Computed values

crystal, symmetry, method, result
LaPd4Sb, #65, r²SCAN, magnitude of the Sb quadrupole coupling constant 70.0 MHz; highest Sb NQR frequency 19.6 MHz
ordered BaZr0.25Ti0.75O3, #107, r²SCAN, magnitude of the Zr quadrupole coupling constant 9.99 MHz; highest Zr NQR frequency 3.00 MHz
CsHgSbCl6, P312, r2SCAN+rVV10, magnitude of the Sb quadrupole coupling constant 1.30 MHz; highest Sb NQR frequency 0.390 MHz; EFG tensor eigenvalue Vzz for Cl -9.62 ×10²¹ V/m²; EFG asymmetry parameter η at the Cl site 0.62; magnitude of the Cl quadrupole coupling constant 19.0 MHz; highest Cl NQR frequency 10.1 MHz
Zr2Ru, #139, r²SCAN, magnitude of the Ru quadrupole coupling constant 7.53 MHz; highest Ru NQR frequency 2.26 MHz
KNiRhBr6, #149, r2SCAN+U+rVV10, magnitude of the Br quadrupole coupling constant 247 MHz; highest Br NQR frequency 140 MHz
Gd3MgPdCd2Ga2, #38, r²SCAN, magnitude of the Ga quadrupole coupling constant 24.0 MHz; highest Ga NQR frequency 12.3 MHz
SrPt4Ga2Al, #166, r²SCAN, magnitude of the Ga quadrupole coupling constant 41.2 MHz; highest Ga NQR frequency 20.6 MHz; EFG tensor eigenvalue Vzz for Al -0.55 ×10²¹ V/m²; EFG asymmetry parameter η at the Al site 0.00; magnitude of the Al quadrupole coupling constant 1.95 MHz; highest Al NQR frequency 0.586 MHz
C16H12I2MnN8, #15, r2SCAN+rVV10, magnitude of the I quadrupole coupling constant 286 MHz; highest I NQR frequency 85.3 MHz
C11H10BrN3O, P-1, r2SCAN+rVV10, magnitude of the Br quadrupole coupling constant 554 MHz; highest Br NQR frequency 277 MHz
KGe3SbO9, #188, r²SCAN, magnitude of the Ge quadrupole coupling constant 24.2 MHz; highest Ge NQR frequency 4.02 MHz; EFG tensor eigenvalue Vzz for Sb -2.77 ×10²¹ V/m²; EFG asymmetry parameter η at the Sb site 0.00; magnitude of the Sb quadrupole coupling constant 36.4 MHz; highest Sb NQR frequency 10.9 MHz
NbNiRhCu, #119, r²SCAN, magnitude of the Ni quadrupole coupling constant 2.34 MHz; highest Ni NQR frequency 1.17 MHz; EFG tensor eigenvalue Vzz for Rh 0.99 ×10²¹ V/m²; EFG asymmetry parameter η at the Rh site 0.00; EFG tensor eigenvalue Vzz for Cu -3.26 ×10²¹ V/m²; EFG asymmetry parameter η at the Cu site 0.00
SrAg2InGe, #44, r²SCAN, magnitude of the In quadrupole coupling constant 90.8 MHz; highest In NQR frequency 14.8 MHz; EFG tensor eigenvalue Vzz for Ge 3.69 ×10²¹ V/m²; EFG asymmetry parameter η at the Ge site 0.20; magnitude of the Ge quadrupole coupling constant 17.5 MHz; highest Ge NQR frequency 2.91 MHz
Sr4GeTe5, I4, r2SCAN+rVV10, magnitude of the Ge quadrupole coupling constant 42.0 MHz; highest Ge NQR frequency 6.99 MHz
MnSn3Br6Cl2, C2/m, r2SCAN+U+rVV10, magnitude of the Cl quadrupole coupling constant 16.3 MHz; highest Cl NQR frequency 9.13 MHz
C4H12GaNO, P21/c, r2SCAN+rVV10, magnitude of the Ga quadrupole coupling constant 74.7 MHz; highest Ga NQR frequency 39.9 MHz; EFG tensor eigenvalue Vzz for O 25.8 ×10²¹ V/m²; EFG asymmetry parameter η at the O site 0.29; magnitude of the O quadrupole coupling constant 16.0 MHz; highest O NQR frequency 4.71 MHz
GeTaTe4, #36, r2SCAN+rVV10, magnitude of the Ta quadrupole coupling constant 664 MHz; highest Ta NQR frequency 142 MHz
RaSrInSbO6, #216, r²SCAN, magnitude of the O quadrupole coupling constant 6.65 MHz; highest O NQR frequency 1.97 MHz
CsSrLaBr6, P-31c, r2SCAN+rVV10, magnitude of the Sr quadrupole coupling constant 1.52 MHz; highest Sr NQR frequency 0.254 MHz; EFG tensor eigenvalue Vzz for La -1.02 ×10²¹ V/m²; EFG asymmetry parameter η at the La site 0.00; magnitude of the La quadrupole coupling constant 5.08 MHz; highest La NQR frequency 1.09 MHz
RbSrPu2I8, P2/m, r2SCAN+U, magnitude of the Sr quadrupole coupling constant 27.0 MHz; highest Sr NQR frequency 4.32 MHz
KHgAsSe3, #11, r2SCAN+rVV10, magnitude of the As quadrupole coupling constant 90.3 MHz; highest As NQR frequency 45.4 MHz
BiInSnBr6, #163, r2SCAN+rVV10, magnitude of the In quadrupole coupling constant 7.76 MHz; highest In NQR frequency 1.29 MHz; EFG tensor eigenvalue Vzz for Sn 0.78 ×10²¹ V/m²; EFG asymmetry parameter η at the Sn site 0.00; EFG tensor eigenvalue Vzz for Br -19.7 ×10²¹ V/m²; EFG asymmetry parameter η at the Br site 0.74
ScCo2RuB, P4/mmm, r²SCAN, magnitude of the Co quadrupole coupling constant 51.4 MHz; highest Co NQR frequency 10.8 MHz; EFG tensor eigenvalue Vzz for Ru -10.3 ×10²¹ V/m²; EFG asymmetry parameter η at the Ru site 0.00; magnitude of the Ru quadrupole coupling constant 114 MHz; highest Ru NQR frequency 34.3 MHz
Ti2NiRh2CuAl2, #115, r²SCAN, magnitude of the Ni quadrupole coupling constant 0.737 MHz; highest Ni NQR frequency 0.369 MHz; EFG tensor eigenvalue Vzz for Cu -0.12 ×10²¹ V/m²; EFG asymmetry parameter η at the Cu site 0.57; magnitude of the Cu quadrupole coupling constant 0.632 MHz; highest Cu NQR frequency 0.332 MHz
Zn2InF8, #2, r2SCAN+rVV10, magnitude of the In quadrupole coupling constant 111 MHz; highest In NQR frequency 17.1 MHz